DFT results

- amorphous InGaZnO4 (cooled at 3 K/ps), Zn atom (bonded to 4 O; 3.40 Å from the defect) at an O vacancy holding one H (charge +1; as H on metal; the missing O was bonded to 2 In and 1 Zn; nearest metals Zn at 2.1 Å, In at 2.1 Å, In at 2.1 Å, Ga at 3.0 Å and Zn at 3.5 Å): HSE06 on r2SCAN geometries (remark: such values missed their lab check; a learned potential made the glass) C_Q (e²qQ/h) of ⁶⁷Zn -27.3 MHz